DFT results

In4P3Sb (P-43m) by LAK -> mean atomic volume 29.2 Å^3/atom
tetragonal ZrTiN2 (zirconium titanium nitride) (P4/mmm, no. 123), (110) surface, 6.7 Å thick film by PBE -> DOS within ~0.2 eV of EF 0.455 states/eV per atom
rhombohedral ReAg2Cl6 (rhenium silver chloride) (R-3, no. 148) by LDA (remark: doubtful: it includes the strain energy of another functional's geometry) -> formation energy from the elements -0.64 eV per atom
orthorhombic TiNiS2 (titanium nickel sulfide) (Imm2, no. 44), (010) surface, 5.6 Å thick film by MACE-MPA-0 (machine-learned potential) -> surface energy per unit area 1.56 J/m²
triclinic ZrCl4 (zirconium chloride) (P-1, no. 2), sulfur atom occupying a chlorine lattice site (2-fold site), 1 of 24 replaced by LDA -> total magnetic moment per cell 1 Bohr magnetons, largest single-site spin moment (m_max) 0.401 Bohr magnetons
orthorhombic Pt2GeSi (Pmma, no. 51), (100) surface, 4.9 Å thick film by PBEsol -> DOS within ~0.2 eV of EF 0.173 states/eV per atom
monoclinic SnGeS2 (P21/m, no. 11), 2D form, 2-layer by rev-vdW-DF2 (remark: doubtful) -> cleavage energy Ecl 0.48 J/m²
cubic AlIn3P4 (aluminum indium phosphide) (P-43m, no. 215) by CHGNet 0.3.0 (machine-learned potential) -> mean atomic volume 24.5 Å^3/atom